Crystal & Space group & Case & Theory & Remark & Result \\
\hline
thermal ALD of Mo on Mo(110) from Mo(C6H6)(CO)3, then O2, then NH3 & - & doses: 10 Pa for 2 s then 100 Pa for 10 s then 100 Pa for 10 s, with 5 s purges & a mean-field microkinetic model on RPBE//rev-vdW-DF2 (worse than guessing on published processes) & this model missed its lab check; the model has no sink for the precursor's carbon, so any that stays limits growth; saturation is unsure, as dense layers rebuild the surface; near this end, the lack of growth may be false, as a ligand can't leave in the model & lowest temperature of the ALD window (scanned from 50 to 400 °C) 150 °C \\
ruthenium (Ru) & P6$_3$/mmc & ordered alloy with Sn on 1 of 16 Ru sites, neutral Ru15Sn cell of symmetry P-6m2, in tension along [0001], other stresses relaxed & r²SCAN & not checked against measurements; run without spin, though a magnetic state lies lower at the highest stress; earlier instabilities weren't tested; the pure host has one before its peak & ideal tensile strength (first peak of the true stress) 31.4 GPa; engineering tensile strain at the peak stress 11.2 %; change in the ideal tensile strength from the pure host's -31.0 % \\
m-ZrO$_2$(001), clean surface & - & etch step PF3(g) → F (on 2 Zr) + PF2 (on 1 O and 1 Zr), with the surface's Zr-O parted (PF3 breaking its P-F bond), 1.07 nm² cell & transition-state theory on RPBE//r2SCAN+rVV10 & not checked against measurements; the surface is metastable, as it has a lower form & log10 of the rate of crossing the barrier in s⁻¹ (from the gas at 1 Torr, per free site, 600 °C) -1.3 \\
amorphous In-Ga-Zn oxide (In:Ga:Zn = 10:1:1) & - & In atom (bonded to 6 O; 3.56 Å from the defect) at interstitial H (charge -1; as H on metal; nearest metals In at 1.8 Å, Zn at 2.7 Å, In at 2.9 Å, In at 3.3 Å and Ga at 3.3 Å) & HSE06 on r2SCAN geometries & such values missed their lab check, which had only other elements; a learned potential made the glass; the structure isn't a minimum in HSE06; usually not the lowest form at this charge & quadrupole coupling C_Q of ¹¹⁵In -244 MHz \\
gaseous Zr(NMe2)3(SMe) & - & name: tris(dimethylamido)(methanethiolato)zirconium & G0W0@ωB97X-D3(BJ)//ωB97X-D3(BJ) & not checked against measurements & binding energy of occupied level 19 (counted from the highest, with levels of like energy grouped) 27.0 eV; binding energy of occupied level 20 (counted from the highest, with levels of like energy grouped) 35.8 eV \\
hexagonal germanium dioxide & - & yttrium substituting for germanium, net spin 1 μB at charge 0 and 0 μB at charge -1 & r²SCAN & the same atoms are lower as another defect & mass-weighted displacement ΔQ between the charge states (0/-1) 7.99 amu^½ Å; largest displacement of an atom between the charge states (0/-1) 0.64 Å \\
Br–Si(100)(2×1) with one Si–Br bond per dimer atom & - & surface Si atom (bonded to 3 Si, and to C of the adsorbate; 2.0 Å below the adsorbate-free surface's top heavy atom) beside reacted InMe3 (split into C2H6BrIn (with Br from the slab, with no bond to the surface) and CH3 (on Si)), coverage 0.85 per nm² & r2SCAN on r2SCAN+rVV10 geometries & other products may be lower & Bader charge of Si (ground state) 0.93 e; Bader charge of Si (with the core hole, counting its charge) -0.63 e \\
Mo(NH$_2$)Cl$_5$(a) + H(a) → Mo(NH$_2$)Cl$_4$(a) + HCl(a) step on a β-Mo$_2$N(001) slab with both Mo and N in the terminating layer & - & - & rev-vdW-DF2 & this method missed its lab check; a much lower path may exist; only an estimate, as no saddle converged & activation barrier from the separately adsorbed reactants 1.35 eV \\
RuAl(110) with 1.0 F per nm² on its terrace & - & etch step *RuF2 + *F → RuF3(g) (the Ru is an adatom, and takes F from the terrace), 1.00 nm² cell & RPBE//r2SCAN+rVV10 & not checked against measurements; its electronic state is in doubt; r2SCAN+rVV10's magnetism here may be an artefact & reaction energy (to the adsorbed products, before desorption) 0.77 eV; reaction energy (to the adsorbed product in its lowest form found) -0.06 eV \\
Ruddlesden-Popper Sr$_5$Ti$_4$O$_{13}$ with 2 La_Sr + 2 Sc_Ti in a supercell of 2 formula units & - & lowest arrangement found, stress-free, space group P-1 & HSE06 on r2SCAN+rVV10 geometries & not checked against measurements & calculated band gap 3.57 eV \\
Si$_{28}$B$_6$P$_4$O$_{75}$ glass (a borophosphosilicate with Si, B and P in the atomic proportions 14:3:2) & - & reaction B-O + H2S → B-SH + H-O of one molecule with one B-O bond, at one 1.36 Å bond picked for a low product, with the attacked B bonded to 3 O, and the leaving O to 1 B and 1 Si at an angle of 149° to the bond & rev-vdW-DF2 on r2SCAN+rVV10 geometries & the same calculation in r2SCAN+rVV10 missed its lab check on reaction energies; the glass is a bond-switching model; other bonds change too & reaction energy (from the free gas and the empty glass, negative if favourable) -0.03 eV \\
reaction SiH$_3$Cl* → SiH$_3$* + Cl* on Co/Si-terminated CoSi(100) precovered with 8.5 Cl per nm² & - & 1.17 nm² cell & r2SCAN+rVV10//rev-vdW-DF2 & the same calculation in rev-vdW-DF2 missed its lab check on clean surfaces' barriers; the saddle has no imaginary mode on a rigid slab; the layer rearranges into a higher form than its reference, and a lower one may exist; the slab's lower magnetic state isn't used; it binds differently on the clean surface & energy of the transition state less that on the clean surface, both relative to the gas 4.45 eV \\
amorphous InGaZnO_x (In/Ga/Zn molar ratio 2/3/1) & - & In atom (bonded to 5 O; to 6 O without the defect; 3.72 Å from the defect) at an O vacancy holding one H (charge +1; as H on metal; the missing O was bonded to 1 In, 2 Ga and 1 Zn; nearest metals Ga at 1.8 Å, Zn at 2.2 Å, In at 2.4 Å, Ga at 3.1 Å and Zn at 3.5 Å) & r²SCAN & such values missed their lab check, which had only other elements; a learned potential made the glass; includes a lasting rearrangement of the glass & quadrupole coupling C_Q of ¹¹⁵In 145 MHz; field-gradient asymmetry η 0.18 \\
one Re atom on free-standing monolayer 1H-NbS2 with one S vacancy in the upper face & - & at the transition state for passing through & rev-vdW-DF2 & - & deformation energy of the sheet 3.52 eV \\
β-Si$_3$N$_4$(0001) functionalized with NH$_2$ at 6.0/nm² and NH at 6.0/nm² & - & band of the scissor of NH2 bonded to Hf and Si (mixed with the scissor of NH2 bonded to Hf; scissor of NH2 bonded to Si; 2 modes per cell) at the reacting site after the step N-HfCl(NH2)2* + NH3 → N-Hf(NH2)3* + HCl (earlier: HfCl4 binds at N-H and loses Cl as HCl, then NH3 replaces the grafted group's Cl with NH2, releasing HCl (twice)), 1.5 nm² cell & PBEsol & not checked against measurements; the product may have lower forms; rough, from few k-points & infrared intensity (per cell, summed over both in-plane directions) 36 km/mol \\
gaseous CoCp(CO)2 & - & name: dicarbonyl(cyclopentadienyl)cobalt & binary-encounter-Bethe (BEB) theory on G0W0 levels//ωB97X-D3(BJ) & not checked against measurements & peak total electron-impact ionization cross section 21.5 Å²; electron energy at the peak of the ionization cross section 88 eV \\
InGaZnO4 (R3m) with Si on 4% of the Ga sites (4.9×10²⁰ cm⁻³) & - & crystal with Ga and Zn in separate layers, periodic array of neutral dopants, at the undoped r2SCAN lattice, no spin-orbit coupling & TASK on r2SCAN geometries & not checked against measurements & Fermi level above the conduction band edge 0.716 eV \\
α-quartz SiO$_2$(0001) with 9.7 × 10¹⁴ F atoms/cm² & - & etch step (*O)SiF3 + HF(g) + NH3(g) → *OH + NH3(g) + SiF4(g) (HF breaking the last Si-O back bond, with NH3 as the proton's relay; once the site has reacted with 1 HF), 1.44 nm² cell & RPBE//r2SCAN+rVV10 & r2SCAN+rVV10 missed its lab check on barriers; a barrierless path may exist & activation barrier (from the adsorbed state) 1.18 eV; transition-state energy (relative to the separated reactants) 0.77 eV; reverse barrier (from the adsorbed products) 1.52 eV; overall barrier (largest rise from any state to a later one, desorption included) 1.18 eV \\
Si–N bond cleavage by aqueous HF$_2$⁻ in the silicon nitride cluster model SiF$_3$-N(SiH$_3$)$_2$ & - & 4 further explicit waters, etchant at 1 mol/L, associative path & ωB97M-V/SMD//B3LYP-D4 & this method missed its lab check & electronic energy of the reactant complex relative to the separated reactants -30.7 kJ/mol; electronic energy of the first transition state relative to the separated reactants (Si-F forms) -33.1 kJ/mol; electronic energy of the first intermediate relative to the separated reactants (adduct) -92.9 kJ/mol; electronic energy of the second transition state relative to the separated reactants (Si-F forms and H transfer) -67.0 kJ/mol; electronic energy of the second intermediate relative to the separated reactants (adduct) -98.7 kJ/mol; electronic energy of the third transition state relative to the separated reactants (2 H transfers) -83.4 kJ/mol \\
a rearranged form of bare β-Ga2O3(010), after adsorbing 10.2 HCl per nm² & - & 1.37 nm² cell & r2SCAN+rVV10 & a rebuilt layer, which a real surface needn't reach & number of broken back bonds in the cell 14 \\
Si-O scission by HOAc (aqueous, SiO$_2$ modeled as the cluster SiF$_3$-OSi(OH)$_3$) & - & 3 further explicit waters, etchant at 1 mol/L, an alternative to the lowest path found, associative path & ωB97M-V/SMD//B3LYP-D4 & this method missed its lab check & Gibbs energy barrier at 25 °C (largest rise from the reactants or any minimum reached first) 55.9 kJ/mol \\
amorphous In-Ga-Zn oxide (In:Ga:Zn = 4:1:1) & - & Ga atom (bonded to 4 O at 1.82 to 1.88 Å), defect-free, quenched sample 5 & r²SCAN & such values missed their lab check; a learned potential made the glass & quadrupole coupling C_Q of ⁷¹Ga 15.0 MHz; field-gradient asymmetry η 0.54 \\
zirconium trialuminide (ZrAl$_3$) & I4/mmm & D023 structure, in tension along [100], other stresses relaxed & r²SCAN & - & volume change (at 1% tensile strain) 0.6 %; volume change (at 2.5% tensile strain) 1.5 %; volume change (at 5% tensile strain) 3.1 %; volume change (at 7.5% tensile strain) 4.8 %; volume change (at 10% tensile strain) 6.3 % \\
m-ZrO$_2$($\bar{1}$11) fluorinated to 18.0 F per nm² & - & reaction Zr(CH3CN)* + CH3CN(g) → Zr(CH3CN)2* at a top Zr atom (originally bonded to 6 F; already out on the surface, 6.4 Å from its lattice site), in a rebuilt form of the surface, 1.33 nm² cell & RPBE//r2SCAN+rVV10 & not checked against measurements; a state may be metastable; includes a rearrangement of the surface; the surface has many rebuilt forms, and lower ones may exist; the surface is metastable, as it has a lower form & reaction energy of the ligand's uptake -0.26 eV \\